Al-site Sn at the [11̄0] symmetric tilt Σ3 (112) grain boundary in CsCl-type IrAl, one solute atom per 0.88 nm² by DFT (r2SCAN) (remark: not checked against measurements) => Rice-Wang ΔW_sep per solute, most favorable free-surface site on either side of the fracture (< 0 embrittling) -2.28 eV, change in ideal work of separation per area, solute in its most stable free-surface site on either side -0.42 J m-2, surface segregation energy from a substitutional site in bulk IrAl, solute at its most stable site on either fracture surface (negative if bound) -3.29 eV
cubic Sc₂O₃, interstitial Pt, with the pure elements as reservoirs by rev-vdW-DF2 with HSE06 band edges (remark: a lower state may be missing; not checked against measurements) => energy of defect formation with the Fermi level at the gap centre 5.24 eV, q minimizing the formation energy E_f(q) at EF = Eg/2 above the VBM 0.00 e
orthorhombic PdSi (#62), rearranged defect that replaces one Pd with C by RPBE (remark: not checked against measurements; a lower pair with a displaced host atom isn't counted) => defect formation energy relative to the lowest-energy C site at the Pd-rich limit where a native defect becomes spontaneous 0.00 eV, defect formation energy relative to the lowest-energy C site at the Si-rich limit where a native defect becomes spontaneous 0.00 eV, relative formation energy of C (most stable site = 0) at chemical potentials midway between the two limits 0.00 eV
inward diffusion of O at the Si/Ti-terminated C54-TiSi2(131) surface, axes a < b < c, the most weakly bound atom of an adsorbed layer of 5.4 O atoms/nm² (4 per cell), with the others left on the surface, from its most stable site up to 2.15 Å deep to that 2.15 to 4.3 Å deep by rev-vdW-DF2 + harmonic transition-state theory (remark: not checked against measurements; metastable, as a structure with another adatom moved lies lower) => common logarithm of the first-order rate constant (s⁻¹) at 200 °C 3.0, common logarithm of the first-order rate constant (s⁻¹) at 300 °C 4.7, common logarithm of the first-order rate constant (s⁻¹) at 400 °C 5.9
AlP (F-43m) with 6.25% of the Al atoms replaced by Cd (1.5×10²¹ cm⁻³), periodic array of neutral dopants, at the undoped r2SCAN lattice, no spin-orbit coupling by LAK on r²SCAN geometries (remark: not checked against measurements) => dopant-induced VB edge shift (host-core reference) 0.249 eV, spectral weight retained by the valence band edge 75 %, projection of the VBM state onto Cd 8.0 %, ΔEC on doping (host-core aligned) 0.109 eV, spectral weight retained by the conduction band edge 97 %, Cd contribution to the conduction band minimum 3.1 %
monoclinic HfO2 (P21/c), W on Hf's site next to a vacancy of Hf, charge -1, spin 1/2, about C1 symmetry, nucleus: Hf with 7 O at 2.05 to 2.21 Å, 2.11 Å from the atom with the most spin by hybrid DFT (HSE06) (remark: this charge is never the stable one; the isotropic part lacks core polarization) => hafnium-177 hyperfine interaction tensor eigenvalue closest to zero -24.6 MHz, ¹⁷⁷Hf principal hyperfine coupling constant (middle by magnitude) -24.9 MHz, hafnium-177 hyperfine interaction tensor eigenvalue farthest from zero -26.6 MHz
diffusion of the interstitial H along the coincidence interface of Al3Sc(111) with Ru(0001), matched at 3:13 surface cells, rotated by 16.1°, Ru strained by 2.7% and 2.7% by DFT (r2SCAN) (remark: this method missed its lab check; an idealized interface) => defect segregation energy with respect to bulk Al₃Sc (negative = bound) -0.64 eV
hydroxylated α-Al2O3(0001), with 15.3 bridging OH per nm², then modified (OH replaced by Cl: 15.3 per nm²), recoil ejection of Al2Cl5 from the surface, kick along the outward normal to the group Al2Cl5 as a whole, which has 2 Al-Cl bonds to the surface and whose Al lies 1.71 Å below the highest atom, 1.37 nm² cell at 0 K by DFT (r2SCAN) (remark: on a coarse k-mesh that may miss the band edges) => calculated slab band gap before the recoil 5.17 eV
scandium-doped ZrO₂ in the polar Pca2_1 phase, Sc on 12.5% of cation sites with compensating V_O on 3.12% of O sites, (111) film at 0% biaxial strain, one quasi-random Zr28Sc4O62 cell, uniform polarization reversal through the tetragonal structure by HSE06 on r²SCAN+rVV10 geometries (remark: the polar phase is strongly distorted) => calculated energy band gap (at the transition state) 5.4 eV
NH₃_ads on rhodium (100) by optB88-vdW//rev-vdW-DF2 (remark: the same calculation in rev-vdW-DF2 missed its lab check) => adsorption energy E_ads (negative = bound) -1.16 eV
amorphous Ga-Zn oxide (Ga:Zn = 2:1), H atom (neighbours Ga at 1.66 Å (which has 3 O), Ga at 1.79 Å (3 O); nearest O at 2.52 and 2.67 Å) at an O vacancy holding one H (charge 0; as H on metal; the missing O was bonded to 3 Ga; nearest metals Ga at 1.7 Å, Ga at 2.0 Å, Ga at 2.0 Å, Zn at 3.5 Å and Ga at 3.5 Å) by HSE06 on r²SCAN geometries (remark: not checked against measurements; a learned potential made the glass; this form is never the stable one in HSE06) => isotropic ¹H HFCC 130 MHz, ¹H HFCC (smallest-magnitude principal component) 118 MHz, middle eigenvalue of the ¹H hyperfine matrix (ordered by magnitude) 120 MHz, principal value of A(¹H) with the largest magnitude 153 MHz
gas-phase silylation Pt(CH₃)₂(1,5-C8H12) + SiHCl₃ → Pt(SiCl₃)(CH₃)(1,5-C8H12) + CH₄, cod: 1,5-cyclooctadiene by r²SCAN-D4//ωB97X-D3(BJ) (remark: not checked against measurements) => ΔHTS (298 K, singlet, step 1 of 2, vs. separated reactants) 57.3 kJ/mol
the reaction Al(CH3)* → Al* + CH3* on Al/Cu-terminated η2-CuAl(001) (axes b < c < a) by harmonic transition-state theory on r²SCAN+rVV10//rev-vdW-DF2 (remark: the same calculation in rev-vdW-DF2 missed its lab check on barriers) => base-10 logarithm of the forward reaction rate constant in s⁻¹ at 200 °C 7.3, base-10 logarithm of the forward reaction rate constant in s⁻¹ at 300 °C 8.1, base-10 logarithm of the forward reaction rate constant in s⁻¹ at 400 °C 8.7, base-10 logarithm of the per-site reverse rate constant in s⁻¹ at 300 °C and unit coverages 7.7
tetragonal SrTiO₃(001) with SrO termination, initially bare, after uptake of 7.4 HF/nm², removal of one surface atom as SrF2(g), 1.21 nm² cell by HSE06//r²SCAN+rVV10 (remark: not checked against measurements; a rebuilt layer, which a real surface needn't reach; an upper bound) => minimum removal energy over the sites sampled, any ligands coming from the surface 3.75 eV
cubic CoSi (#198), free-standing [111] nanowire (d = 1.32 nm), 98 atoms per repeat, as Co49Si49 by DFT (r2SCAN) (remark: magnetic here, unlike the bulk, perhaps spuriously) => electronic density of states at the Fermi energy, N(EF) 0.193 states/(eV atom)
Si₀.₅Ge₀.₅(100)-(2×1) with one H per dimer atom plus 1.6 additional O per nm², recoil ejection of SiHO from the surface, kick along the outward normal to the group SiHO as a whole with ligands that it shared with its neighbours, which has 2 Si-Ge and 1 O-Si bonds to the surface and whose Si lies 1.36 Å below the highest atom, 1.22 nm² cell at 0 K by r²SCAN+rVV10 on r²SCAN geometries (remark: not checked against measurements) => neutral SiHO removal energy at frozen geometry 7.65 eV
amorphous In-Ga-Zn oxide (In:Ga:Zn = 1:3:2), O atom (bonded to 2 Ga and 2 Zn; 3.58 Å from the defect) at an O vacancy (charge 0; the missing O was bonded to 1 In, 2 Ga and 1 Zn; nearest metals In at 1.6 Å, Ga at 2.0 Å, Zn at 2.1 Å, Ga at 2.2 Å and Zn at 3.6 Å) by LAK on r²SCAN geometries (remark: such values missed their lab check; a learned potential made the glass) => ¹⁷O C_Q 2.90 MHz
pristine Pd(111) surface, reaction NH3 → NH2* + H* (dissociative adsorption), 1.05 nm² cell by transition-state theory on rev-vdW-DF2//r²SCAN+rVV10 (remark: r2SCAN+rVV10 missed its lab check on barriers; its electronic state is in doubt) => log10 of the rate coefficient in s⁻¹ for crossing the barrier out of the adsorbed state at 400 °C 3.4
surface reaction Al(CH₃CH(CH₂)CH₃)Cl(ads) → Al(CH₃CH(CH₂)CH₃)(ads) + Cl(ads) on RuAl(110) with Al/Ru termination by RPBE//rev-vdW-DF2 (remark: this method puts whole depositions too far uphill) => ΔE of reaction with adsorbates at infinite separation -0.13 eV
Hf (P63/mmc), Ta migration by the vacancy mechanism, on Hf's site, paired with a vacancy of Hf by DFT (r2SCAN) => m_Ta, lowest-energy state 0 Bohr magnetons, ground-state relaxation volume -12.9 Å^3, minimum Ta-Hf distance in the ground state 3.07 Å
hexagonal HfB₂ (#191), Crᵢ migration by PBEsol on r²SCAN geometries (remark: not checked against measurements; may not be converged with the cell's size) => solution energy at the highest saddle point, relative to bulk Cr 11.45 eV
Ir(CO)3 adsorbed on Ir(100) by r²SCAN+rVV10//rev-vdW-DF2 (remark: the same calculation in rev-vdW-DF2 missed its lab check) => E_f (vs. Ir(s), CH₄(g), H₂O(g), H₂(g)) 3.26 eV
alpha-Ge, Bi at a substitutional site adjacent to P at a substitutional site, net spin 1 μB at charge +1 and 0 μB at charge 0 by hybrid DFT (HSE06) (remark: one charge is never the lowest (negative U); it has rearranged away from the named sites; one vibration describes it poorly; such barriers missed their lab check, and real ones can be far lower) => ΔEb for hole capture, q = 0 (classical, from potential energy curves along the configuration coordinate) 0.12 eV
CuAu-I ordered In₀.₅Ga₀.₅As, substitutional C impurity at the As site adjacent to interstitial H, In and Ga in alternate (001) planes (the real alloy is mostly random), charge 0, Cs symmetry, local vibrational mode: the highest of 6, mainly a stretch of C-H by RPBE at r²SCAN's lattice (remark: the structure may be metastable in r2SCAN) => harmonic wavenumber for a supercell of 64 lattice sites with single-k-point sampling 2857 1/cm